First-principles data

Compound  Space group  System  Method  Result
Rb4TeSSe4  Cm  -  SCAN+rVV10  calculated band gap 1.1 eV
Cd$_2$HgZnS$_4$  Pm  +3% biaxial strain in the (001) plane, other dimensions held  Stillinger-Weber (force field)  energy relative to the unstrained cell 20.08 meV/atom; mean in-plane stress, positive in tension 4.347 GPa
Co$_2$AuSn  P4/mmm  +1% biaxial strain in the (100) plane  DFT (PBEsol)  density of states within about 0.2 eV of the Fermi level 0.820 states/eV per atom; mean Fermi velocity 1.974 10⁵ m/s; spin polarisation near the Fermi level -65.14 %; largest spin moment on one atom 0.673 μB; energy relative to the unstrained cell 2.571 meV/atom; mean in-plane stress, positive in tension 2.807 GPa
CoPtPdCu  F$\bar{4}$3m  -  r2SCAN meta-GGA  formation energy 0.0 eV/atom
Nb$_2$Re$_2$S$_7$Te  Pm  +0.5% uniaxial strain along [010]  HISS  mean electron effective mass 0.80 m_e
CuN$_2$  R$\bar{3}$m  -  r2SCAN+rVV10  density of states within about 0.2 eV of the Fermi level 0.308 states/eV per atom; mean Fermi velocity 6.918 10⁵ m/s
CoNi$_3$Se$_4$  P$\bar{4}$3m  -  DFT (PBEsol)  density of states within about 0.2 eV of the Fermi level 0.763 states/eV per atom; spin polarisation near the Fermi level 31.34 %; shear modulus (Hill average) 20.55 GPa; Young's modulus (Hill average) 54.21 GPa; elastic constant C11 83.91 GPa; elastic constant C12 32.84 GPa
Ta$_5$Co$_4$Mo  P4/mmm  -  EAM (force field)  shear modulus (Hill average) 40.33 GPa; Young's modulus (Hill average) 112.2 GPa; elastic constant C11 182.5 GPa; elastic constant C12 171.5 GPa; elastic constant C13 155.0 GPa; elastic constant C33 220.9 GPa
Ge4SSeTe2  Fmm2  -  HSE06 hybrid DFT  formation energy -0.1 eV/atom
CsVN$_2$  Fd$\bar{3}$m  -  B3LYP  bulk modulus 113 GPa
CaMn$_2$O$_5$  Pmmn  +3% uniaxial strain along [001]  r2SCAN meta-GGA  net magnetic moment 0.0 μB/atom
HgTl$_2$PbBr$_4$  C2/m  -  DFT (PBEsol)  hole mass (harmonic mean over directions) 0.447 m_e